Calculated properties

## 1T-TaS2 (space group P-3m1), sheet, 1 layer
DFT (LDA) results
DOS within ~0.2 eV of E_F: 0.492 states/eV per atom

## SnC(001) slab (space group No. 58), 5.3-Å-thick slab
DFT-PBEsol results
DOS within ~0.2 eV of E_F: 0.488 states/eV per atom

## FeNiB(010) slab (space group No. 46), 10.0-Å-thick slab
DFT-PBEsol results
DOS within ~0.2 eV of E_F: 0.756 states/eV per atom
spin polarization P close to the Fermi level: -48.73 %
largest local spin magnetic moment μ_spin: 2.518 μB

## SrCaPt₂Cd(010) slab (space group No. 44), 5.8-Å-thick slab
DFT-PBEsol results
DOS within ~0.2 eV of E_F: 0.376 states/eV per atom

## PtPdSi2 (space group P21/m), (010) surface, 7.1 Å film
DFT-PBE results
DOS within ~0.2 eV of E_F: 0.369 states/eV per atom

## In2AlP2Sb (space group I4mm), (100) surface, 7.4 Å film
DFT-PBE results
DOS within ~0.2 eV of E_F: 0.337 states/eV per atom

## NiSiAs(110) slab (space group No. 216), 9.9-Å-thick slab
DFT (LDA) results
DOS within ~0.2 eV of E_F: 0.454 states/eV per atom

## WGe₂ (space group No. 139)
r2SCAN+rVV10 results
DOS within ~0.2 eV of E_F: 0.240 states/eV per atom
⟨v_F⟩: 4.677 10⁵ m/s